{"formula": "Si6GeSn5", "sg": "Cm", "xc": "PET-OMat-S (machine-learned potential)", "cell volume per atom [Å³/atom]": 28.7}
{"formula": "MgZnSSe", "sg": "P3m1", "xc": "DFT (r2SCAN)", "remark": "without LO-TO splitting", "ω_max(Γ) [cm⁻¹]": 350}
{"formula": "Li5Sb", "sg": "R32", "xc": "DFT (PBE)", "heat of formation [eV per atom]": -0.32}
{"formula": "TaNbO5", "sg": "P1", "xc": "DFT (r2SCAN)", "cell volume per atom [Å³/atom]": 12.8}
{"formula": "ScBi2FeO6", "sg": "R3", "case": "-1% biaxial strain in the (0001) plane", "xc": "PBE+U", "maximum atom-resolved spin moment [μB]": 4.243}
{"formula": "Ba2TiSnO6", "sg": "P4/mmm", "case": "P = 4 GPa", "xc": "LAK", "remark": "doubtful", "hole eff. mass (directional harmonic avg.) [m_0]": 1.176}
{"formula": "Ge3C5", "sg": "Cm", "xc": "rev-vdW-DF2", "cell volume per atom [Å³/atom]": 12.7}
{"formula": "HfNbN2", "sg": "C2/m", "xc": "DFT (PBEsol)", "N(E) within ~0.2 eV of EF [states/eV per atom]": 0.343}